DFT results

| formula | system | theory | remark | shortest Ir-Ir distance within the cluster [Å] | shortest distance to a surface Cl atom [Å] | net Bader charge on the cluster [e] | net Hirshfeld spin moment on the cluster [μB] | adhesion energy against the free cluster frozen in this shape (positive if bound) [eV] |
|---|---|---|---|---|---|---|---|---|
| 4-atom Ir cluster on α-SiO2(101) (cristobalite) with a surface Cl density of 4.9 nm⁻² | most stable of the structures adsorbed flat | r²SCAN+rVV10 | the flat form may be barely stable, or a saddle | 2.25 | 2.48 | -0.08 | 2.1 | 1.54 |